| Crystal | Space group | Case | Method | Remark | Surface energy per unit area [J m-2] |
|---|---|---|---|---|---|
| Ti2NiAl (100) | I4/mmm, #139 | 6.2 Å thick film | DFT (PBEsol) | - | 2.02 |
| HfCuGeSi (100) | P4/nmm, #129 | 11.1 Å thick film | DFT-LDA | doubtful: it includes the strain energy of another functional's geometry | 2.21 |